LDA run on Mg4CsSb3 in P4/mmm finished: mean atomic volume = 30.1 A^3/atom
HSE06 run on Zn3WN4 in I-42m finished: mean atomic volume = 12.3 A^3/atom
HSE12s run on Pt2ScLaMg in F222 finished: mean atomic volume = 22.0 A^3/atom
PBEsol run on Al2GaInP4 in P-4m2 finished: mean atomic volume = 21.5 A^3/atom